[HSE06+BSE] O6Si2SrZn (space group R-3), on the lattice of SrZnC2O6: lowest direct exciton binding energy = 0.662 eV, 589 nm refractive index with excitonic contributions included = 1.800
[HSE06+D3] CSe2 (space group P42/mnm): calculated bandgap energy = 3.25 eV
[r2SCAN+D4+SOC] AsSbTe3 (space group C2/m): average volume per atom = 31.0 A^3/atom
[HSE06] AgY2 (space group P-62m): near-Fermi-level density of states (DOS, window half-width ≈ 0.2 eV) = 0.485 states/eV per atom
[PET-OMat-S (machine-learned potential)] La3VSb5 (space group P63/mcm): ΔE_f = -0.86 eV atom⁻¹
[PBEsol] CaPb2Hf3O9 (space group Cmmm), at 1.5 GPa (remark: doubtful): hole effective mass m_h* harmonically averaged over directions = 1.635 m_0
[HSE06] PbTa8 (space group I4/mmm): calculated bandgap energy = 0.00 eV
[WC] GeSc4Se3 (space group Cmmm): near-Fermi-level density of states (DOS, window half-width ≈ 0.2 eV) = 0.450 states/eV per atom